Calculated properties

Task: estimate the r2SCAN+rVV10 result for a shorted capacitor of wurtzite Zn0.67Mg0.33O (0001) between Ti-ended TiN(111) electrodes (8 cation planes thick, ordered alloy with zigzag chains of the rarer cation, rock-salt TiN strained to fit the film, single domain) (remark: not checked against measurements; the electrode is strained by up to 6.1%; an interface reacted; carriers spilled into the film in r2SCAN+rVV10, so barriers and fields reflect a pinned band edge, not the interface).
Answer: out-of-plane electric field in the film (negative when opposite to the polarization) 9.0 MV/cm

Task: estimate the ωB97M(2)//PBE0-D3(BJ) result for the gas-phase reaction TiEt(NMe2)3 → TiEt(NMe2)2 + NMe2 (remark: not checked against measurements).
Answer: BDE at 298 K 355.7 kJ mol⁻¹

Q: What does DFT-r2SCAN give for a Zn atom (bonded to 4 O; to 5 O without the defect; 3.38 Å from the defect) at interstitial H (charge -1; as H on metal; nearest metals Zn at 1.7 Å, In at 1.9 Å, Ga at 2.9 Å, Zn at 3.4 Å and Zn at 3.5 Å) in amorphous multicomponent oxide with In, Ga and Zn cations in a mole ratio of 1:1:2 (remark: not checked against measurements; a learned potential made the glass; usually not the lowest form at this charge; without the cell's charged background, about 0.2 eV higher per unit of positive charge; with the core hole its sign may differ)?
A: The initial-state chemical shift of the Zn 1s binding energy from its mean in the defect-free film is 0.18 eV and the initial-state ΔBE(Zn 1s) vs. the same atom without the defect is -0.03 eV.

Task: estimate the LAK on r2SCAN geometries result for an In atom (bonded to 5 O; 2.98 Å from the defect) at interstitial H (charge +1; as a hydroxyl; nearest metals Zn at 2.5 Å, In at 2.6 Å, Zn at 2.6 Å, In at 2.8 Å and In at 3.0 Å) in low-density amorphous structure of InGaZnO₄ at 4.75 grams per cubic centimetre (remark: such values missed their lab check, which had only other elements; a learned potential made the glass).
Answer: ¹¹⁵In nuclear quadrupole coupling constant (C_Q) -113 MHz

Task: estimate the B2GP-PLYP-D3(BJ)//ωB97X-D3(BJ) result for the gas-phase dissociation 1,4-C6H4(NH2)2 → C6H6N (SMILES Nc1cc[c]cc1) + NH2 (parent molecule: 1,4-diaminobenzene) (remark: not checked against measurements).
Answer: ΔE_diss(0 K) 4.40 eV

Task: estimate the CCSD(T)//PBE0-D3(BJ) result for the gas-phase reaction CH3NH2 → CH2NH2 + H (remark: not checked against measurements).
Answer: enthalpy of reaction at 298 K 388.0 kJ mol⁻¹

Task: estimate the rev-vdW-DF2 result for HfCp(NMe2)3 adsorbed on bare RuAl(110) (non-dissociative adsorption, θ = 1.00 nm⁻²) (remark: the same calculation in r2SCAN+rVV10 missed its lab check; partly dissociated, with a bond stretched by over 18%; at best metastable, as a reacted form is lower in r2SCAN+rVV10).
Answer: binding energy to the surface (negative if bound) -2.77 eV

Task: estimate the DFT (LDA) result for the polar Pca2₁ phase of HfO₂ with 12.5 cat.% Al and compensating vacancies on 3.12% of O sites, the Al filling adjacent cation planes perpendicular to b in turn (mechanically free, Hf₂₈Al₄O₆₂ cell, homogeneous polarization reversal along the pathway through the tetragonal polymorph) (remark: not checked against measurements; the tetragonal structure is distorted).
Answer: ferroelectric switching barrier 75.5 meV per formula unit, energy difference between the reversed and initial states at fixed dopant positions 50.5 meV per formula unit and spontaneous polarization P_s (half the switched charge along c) 45.1 μC/cm²

Q: What does vdW-DF2 give for HBr adsorbed on bare Cu(100) (coverage 0.99 per nm², reacted: split into Br (on Cu) and H (on Cu), 1 Br-H bond opened) (remark: the same calculation in r2SCAN+rVV10 missed its lab check; other products may be lower)?
A: The reactive adsorption energy E_ads vs. gas-phase adsorbate (more negative = stronger binding) is -1.13 eV.

Q: What does TASK give for a Si dangling bond (backed by one Ge, one O and one Si) near the interface of HfO2/SiO2 on Si0.75Ge0.25(001) strained to Si (0.6 Å into the Si0.75Ge0.25 from interface 1, the upper (001) face of Si0.75Ge0.25 against SiO2) (remark: one site in one model; shallow levels aren't counted)?
A: The stable charge state q at E_F = E_V (Si₀.₇₅Ge₀.₂₅) is 1 e and the equilibrium charge state with E_F at the conduction band edge of Si₀.₇₅Ge₀.₂₅ is 0.00 e.

Task: estimate the r2SCAN+rVV10 on rescaled PBEsol geometries result for the A step (close-packed, with a square microfacet) on the N-ended (111) surface of TiN (No. 225) (unreconstructed single-layer step, vicinal (223) surface, terrace width 12.0 Å, second most stable edge termination in PBEsol at mid-range chemical potentials, lowest-coordinated atom Ti (CN 3), deficit of 1.3 N atoms per period relative to bulk and terraces) (remark: this method missed its lab check; a single point with large forces left, so relaxing it would change the energy; run without spin, though a magnetic state lies lower; the unreconstructed terrace may be unstable against steps).
Answer: step energy per repeat unit at the midpoint of the pure-element chemical potential limits -277 meV, E_step per unit length (μ midway between the pure-element limits) -92.6 meV/Å, E_step per period (Ti-rich, μ_Ti = μ of pure Ti) -3005 meV and E_step per period (N-rich, μ_N = μ of pure N) 2450 meV

Q: What does rev-vdW-DF2 give for Al₃Hf₅ (No. 193) (remark: has imaginary modes)?
A: The harmonic formation enthalpy at 298 K is -0.283 eV atom⁻¹.

Q: What does rev-vdW-DF2 give for RhCl(PF₃) adsorbed on the Rh(111) surface precovered with 4.0 × 10^14 CO/cm² (A = 1.01 nm²)?
A: The net Bader charge of the adsorbate is -0.15 e, the adsorption-induced work function change is -0.32 eV and the maximum harmonic vibrational wavenumber of the adsorbate is 819 1/cm.

Task: estimate the DFT-r2SCAN result for Sc on Ru's site at the coherent twin boundary on (10-12) in Ru (P63/mmc).
Answer: q_Bader(Sc), tighter site in the fault plane 1.43 e, distance from Sc to its nearest atom, on the tighter site in the fault plane 2.574 Å, Q_Bader(Sc), far from the fault 1.50 e, distance between Sc and its closest neighboring atom, far from the fault 2.7 Å and relaxation volume far from the fault 4.8 Å3

Q: What does harmonic transition-state theory on optB88-vdW//rev-vdW-DF2 give for the surface reaction Mo(NH₂)(HI)(ads) → Mo(NH₂)(ads) + HI(ads) on Mo/N-terminated β-Mo₂N(001) (remark: the same calculation in rev-vdW-DF2 missed its lab check on barriers)?
A: The log₁₀ of the forward rate constant k_f (s⁻¹) at 200 °C is 8.5, the log₁₀ of the forward rate constant k_f (s⁻¹) at 300 °C is 9.2, the log₁₀ of the forward rate constant k_f (s⁻¹) at 400 °C is 9.7 and the log10 of the reverse rate constant in s⁻¹ at 300 °C, per site at unit coverages is 11.2.

Task: estimate the r2SCAN on HSE06 geometries result for a Cu dopant on a Si site in α-quartz SiO₂ (charge +1, spin 2, about C2 symmetry, nucleus: Cu with 4 O at 1.74 to 1.99 Å, part of the defect and with the most spin) (remark: transition-metal guests' couplings missed their lab check; a lower, rearranged state exists; the orbital term is left out, and may be large).
Answer: axial hyperfine parameter b of copper-63 (A∥ = a_iso + 2b) 55.3 MHz

Task: estimate the HSE06 on r2SCAN geometries result for a Zn atom (bonded to 4 O; 3.81 Å from the defect) at an O vacancy holding one H (charge +1; as H on metal; the missing O was bonded to 2 In and 2 Zn; nearest metals Zn at 2.0 Å, In at 2.3 Å, Zn at 2.4 Å, In at 2.5 Å and Zn at 2.9 Å) in amorphous multicomponent oxide with In, Ga and Zn cations in a mole ratio of 5:1:6 (remark: such values missed their lab check; a learned potential made the glass).
Answer: ⁶⁷Zn quadrupolar coupling constant C_Q 17.6 MHz

Task: estimate the LAK result for fluorite-type CoSi₂ (structure optimized with r2SCAN).
Answer: ρλ at constant λ 9.41 ×10⁻¹⁶ Ω m²

Q: What does DFT-HSE06 give for interstitial O in a stack of amorphous ZrO2 between TiN(001) electrodes (1.9 Å from the electrode's outer plane at interface 1, 8.6×10¹³ per cm²) (remark: one site in one model; includes another atom's leaving its site; includes a wider rearrangement of the stack; far spins add noise; not checked against measurements)?
A: The formation energy at the metal gate Fermi level, chemical potential from O₂ molecules is -6.10 eV.

Task: estimate the r2SCAN + T-matrix and Boltzmann transport result for a Na dopant on a Si site in beta-Si₃N₄ (No. 176) (q = -3, n_def = 1 × 10²⁰ cm⁻³, no scattering by free carriers) (remark: this method missed its lab check on dopants that give free carriers; the defect's scattering is probably a little low; this method makes the pure crystal's conductivity far too high).
Answer: mean phonon-defect scattering rate τ⁻¹ at a frequency of 2 THz 4.1 ns⁻¹, mean phonon-defect scattering rate τ⁻¹ at a frequency of 3 THz 66 ns⁻¹, mean phonon-defect scattering rate τ⁻¹ at a frequency of 4 THz 230 ns⁻¹, mean phonon-defect scattering rate τ⁻¹ at a frequency of 6 THz 300 ns⁻¹, mean phonon-defect scattering rate τ⁻¹ at a frequency of 8 THz 220 ns⁻¹ and mean phonon-defect scattering rate τ⁻¹ at a frequency of 12 THz 170 ns⁻¹

Q: What does PBE0-D3(BJ)/SMD//B3LYP-D4 with 12 explicit outer waters give for the formation of [Ni(C₁₀H₈N₂)(H₂O)₄]²⁺ from [Ni(H₂O)₆]²⁺ and C₁₀H₈N₂ with release of 2 H₂O in aqueous solution (ligand, in any protonation state: 2,2′-bipyridine) (remark: the same calculation in ωB97M-V/SMD missed its lab check; the method's mean absolute error on like measurements is 2.2 log units)?
A: The log10 of the stability constant at 25 °C is 12.3.

Q: What does CCSD(T)//PBE0-D3(BJ) give for the gas-phase reaction CH3C(CH2)NCCH2 → CH3CCH2 + CH2CN (remark: not checked against measurements)?
A: The enthalpy of reaction at 298 K is 270.0 kJ mol⁻¹.

Q: What does harmonic transition-state theory on rev-vdW-DF2 give for the reaction CH3CH2CH2CH2* → CH3CH2CH2CH* + H* on Ni/Si-terminated NiSi(111) (remark: this method missed its lab check on barriers; the barrier may be too low, as DFT didn't follow the whole path)?
A: The log₁₀ of the forward rate constant k_f (s⁻¹) at 200 °C is -0.5, the log₁₀ of the forward rate constant k_f (s⁻¹) at 300 °C is 1.9, the log₁₀ of the forward rate constant k_f (s⁻¹) at 400 °C is 3.5 and the log10 of the reverse rate constant in s⁻¹ at 300 °C, per site at unit coverages is 2.5.

Task: estimate the r2SCAN with semicore states result for an O atom (bonded to 2 In and 1 Ga at 1.85 to 2.12 Å) in amorphous In-Ga-Zn oxide (In:Ga:Zn = 3:2:1) (defect-free, quenched sample 1) (remark: such values missed their lab check; a learned potential made the glass).
Answer: ¹⁷O C_Q 5.25 MHz

Task: estimate the ωB97M-V//ωB97X-D3(BJ) result for gaseous C7H7 (SMILES Cc1[c]cccc1) (remark: not checked against measurements).
Answer: IP_ad 7.83 eV

Task: estimate the B2GP-PLYP-D3(BJ)//ωB97X-D3(BJ) result for the reaction RuF(CO)₄(g) → Ru(CO)₄(g) + F(g) (remark: not checked against measurements).
Answer: ΔE_diss(0 K) 3.20 eV

Task: estimate the scalar-relativistic PBE0 result for an isolated pair of neutral Cu and Ru atoms (lowest electronic state found, relative to the separate atoms) (remark: not checked against measurements).
Answer: interaction energy ΔE_int at 0.7 Å 567.2 eV, interaction energy ΔE_int at 0.8 Å 327.3 eV, interaction energy ΔE_int at 0.9 Å 197.4 eV, interaction energy ΔE_int at 1 Å 121.7 eV, interaction energy ΔE_int at 1.1 Å 75.48 eV and interaction energy ΔE_int at 1.2 Å 46.81 eV

Task: estimate the ωB97M-V without VV10//ωB97X-D3(BJ) result for gaseous WO2(NMe2) (name: (dimethylamido)dioxotungsten).
Answer: net dipole moment 5.75 D

Q: What does transition-state theory on rev-vdW-DF2//r2SCAN+rVV10 give for the reaction O-H* + Hf(NEtMe)4 → O-Hf(NEtMe)3* + HNEtMe (Hf(NEtMe)4 = tetrakis(ethylmethylamido)hafnium) on amorphous Al₂O₃ with 7.2 OH/nm² (2.22 nm² surface unit cell, gas-phase pressure of 10 Pa) (remark: this method missed its lab check on sticking probabilities; an upper limit; no saddle was found; one patch of a glass that a learned potential made; the slab has a lower form; with estimated vibrations)?
A: The log10 of the reaction probability per surface collision at 250 °C is 0.0.

Q: What does r2SCAN+rVV10 give for a surface Ir atom (bonded to 9 Ir, and to N of the adsorbate; 0.2 Å above the adsorbate-free surface's top heavy atom) beside intact adsorbed NF3 on bare Ir(111) (coverage 0.98 per nm²) (remark: at best metastable, as a reacted form is lower)?
A: The d_min(Ir–Ir) is 2.74 Å, the upper end of the Ir–Ir bond-length range is 2.79 Å and the d(Ir–N_ads) is 2.03 Å.

Q: What does RPBE//r2SCAN+rVV10 give for the reaction SiH2Cl2(g) → SiH2Cl* + Cl* (dissociative adsorption) at two neighbouring atoms of a step's edge (bare C and bare C) on 4H-SiC(0001) with single-bilayer steps and hydrogen passivation everywhere but the reaction site (surface supercell of 2.62 nm²) (remark: not checked against measurements)?
A: The binding energy before reaction (negative if bound) is 0.20 eV and the reaction energy relative to the separated reactants is -0.49 eV.

Task: estimate the r2SCAN-D4//PBE0-D3(BJ) result for the gas-phase reaction Hf(nPr)(OMe)3 → HfH(OMe)3 + propene (remark: not checked against measurements).
Answer: enthalpy of reaction at 298 K 111.1 kJ mol⁻¹